When a (111) slab of Pd3Li (Pm-3m) (slab thickness = 4.5 Å) is calculated with DFT (PBE), the average nearest-neighbour interatomic distance is 2.711 Å, the slab thickness between the outermost nuclei is 2.400 Å and the minimum nearest-neighbour distance is 2.699 Å. When a two-dimensional (2D) nanosheet of ordered In0.5Ga0.5Se (R3m) (2-layer-thick film) is calculated with DFT (LDA), the cleavage energy is 0.17 J m-2. We ran DFT (r2SCAN) on a neutral Li interstitial defect in ordered In0.25Ga0.75Sb (P-43m) (simulation box of 32 atoms) and found that its calculated energy separation between the highest filled and lowest empty states is 0.000 eV. We ran DFT (PBE) on a (110) thin film of cobalt aluminide (CoAl) (thickness ≈ 8 Å, Ru substituted for the outermost Al) and found that its total magnetic moment per atom is 0.73 Bohr magnetons per atom. When a (10-10) slab of ThNiIn (P-62m) (slab thickness = 18.8 Å) is calculated with DFT (PBEsol), the WF is 3.16 eV. When GeC7 (P-43m) is calculated with LAK (remark: doubtful: it includes the strain energy of another functional's geometry), the enthalpy of mixing ΔH_mix with respect to pure Fd-3m carbon and Fd-3m germanium is 738.7 meV per atom. When a (100) slab of CoCdAs (P4/nmm) (slab thickness = 8.0 Å) is calculated with MACE-MPA-0 (machine-learned potential), the γ_surf is 0.53 J m-2. We ran revPBE on a neutral O interstitial in strontium dialuminate (SrAl4O7) (C2/c) (simulation box of 24 atoms) and found that its calculated widest band gap in the vicinity of the Fermi level is 3.265 eV and its calculated energy separation between the highest filled and lowest empty states is 3.265 eV. Experiment gives SrAl4O7 (C2/c) an optical gap of 5.11 eV (powder, doped with 15% Dy3+, combustion synthesis, UV absorption). We ran DFT (r2SCAN) on Ag4B3C (P-6m2) and found that its ΔEf is 0.52 eV/atom. When Ta2VC3 (Immm) is calculated with DFT (PBE), the near-Fermi-level density of states (DOS, window half-width ≈ 0.2 eV) is 0.440 states/eV per atom. We ran rev-vdW-DF2 on a neutral Ru monovacancy in RuCuAl4 (R-3m) (simulation box of 24 atoms) and found that its near-Fermi-level density of states (DOS, window half-width ≈ 0.4 eV) is 0.381 states/eV per atom. We ran DFT (LDA) on Te substituting for Se (site 2 of 4) in RbKSe3 (P1) (1 in 18) (remark: doubtful: it includes the strain energy of another functional's geometry) and found that its energy of substitution is 0.41 eV.